Computed values

According to PBEsol, interstitial C in Sc5Ni4Si6 (Immm) has an Eb of one added C atom of -1.34 eV, a relaxation volume Ω_rel of an interstitial carbon atom of 4.1 Å^3 and a Δμ_tot of the cell upon incorporation of a single C atom of 0.00 μ_B.

At the r²SCAN+rVV10 level, NaYSe2 (R-3m, no. 166) shows a magnetic moment of 0.00 Bohr magnetons per atom.